| compound | system | theory | remark | E$_{des}$(etch product) [eV] |
|---|---|---|---|---|
| six-coordinate site of α-AlF$_3$(01$\bar{1}$2) | reaction Al(N2H4)* + 3 F* → Al vacancy + AlF3(N2H4)(g) at a top Al atom (originally bonded to 6 F), lateral cell area of 1.92 nm² | RPBE//r2SCAN+rVV10 | not checked against measurements; a state may be metastable | 3.33 |
| surface-fluorinated monoclinic HfO$_2$($\bar{1}$11) (F coverage: 18.3 atoms/nm²) | reaction Hf(C2H5)4* → Hf vacancy + Hf(C2H5)4(g) at a top Hf atom (originally bonded to 6 F; already out on the surface, 6.3 Å from its lattice site), rebuilt surface geometry, in-plane cell area 1.31 nm² | RPBE//r2SCAN+rVV10 | not checked against measurements; includes a rearrangement of the surface; the surface has many rebuilt forms, and lower ones may exist; the surface is metastable, as it has a lower form | -0.43 |